Computed values

With GGA-PBEsol, we obtain for HfAuAl in F-43m (+0.5% biaxial strain in the (001) plane) a volume of 20.2 Å³ per atom. Calculations on BaCaIr₂Ge₆ in Amm2 (under 3 GPa pressure) with MACE-MPA-0 (machine-learned potential) yield a volume of 20.3 Å³ per atom. With HISS, we obtain for YCuOTe in P4/nmm a volume of 18.7 Å³ per atom. With HSE, we obtain for TiPtZn in P4mm a volume of 15.0 Å³ per atom. With optB88-vdW, we obtain for Ta₂MoGa in P4/mmm a volume of 16.8 Å³ per atom. Calculations on GaAlB2Sb4 in Pmm2 with PET-OMat-S (machine-learned potential) yield a volume of 24.0 Å³ per atom. Calculations on CuAu-ordered InGaSb2 in P-4m2 with GGA-PBEsol yield a volume of 31.5 Å³ per atom. Calculations on YAuS₂ in P2/m with GGA-PBEsol yield a volume of 22.4 Å³ per atom. With GGA-PBEsol, we obtain for Sb₂Ti₄O₁₁ in C2/m a volume of 12.0 Å³ per atom. Calculations on SnCd₃Te₄ in I-42m with r²SCAN yield a volume of 37.9 Å³ per atom. Calculations on Cs2KRbCa4Sb4 in I4mm (-0.5% uniaxial strain along [100]) with MACE-MPA-0 (machine-learned potential) yield a volume of 41.0 Å³ per atom. With DFT-LDA, we obtain for ScCuPb in F-43m a volume of 19.5 Å³ per atom. Calculations on MgAs₂O₆ in P-31m (uniaxial strain ε = -0.8% along [11-20]) with GGA-PBEsol yield a volume of 10.0 Å³ per atom. Calculations on LaTlSSe in P-6m2 with MS-PBEl yield a volume of 31.4 Å³ per atom. With HISS, we obtain for Ca2InO3F in P4/nmm a volume of 14.4 Å³ per atom. Calculations on RbAlBr₃Cl₃ in P1 with r²SCAN yield a volume of 35.9 Å³ per atom. Calculations on Sc₂RhPd in P4/mmm with r2SCAN+rVV10 yield a volume of 17.0 Å³ per atom. Calculations on HfSi7 in Fm-3m with r2SCAN+SOC yield a volume of 14.7 Å³ per atom. With PET-MAD-S 1.6 (machine-learned potential), we obtain for MgLaYAl in F-43m a volume of 27.2 Å³ per atom. Calculations on Ag3SO4F in P-43m (-1% uniaxial strain along [110]) with DFT-LDA yield a volume of 13.0 Å³ per atom. With r²SCAN, we obtain for Pd5Pb in C2/m a volume of 16.1 Å³ per atom. With HSE, we obtain for V₂MoAl in Immm (remark: doubtful: it relaxed to a cell whose proportions differ from the given one's by over 8%) a volume of 14.0 Å³ per atom. Calculations on Zr2P in P4/nmm with GGA-PBEsol yield a volume of 18.0 Å³ per atom. Calculations on NaMg₂GaO₄ in I-42m with r²SCAN yield a volume of 12.3 Å³ per atom.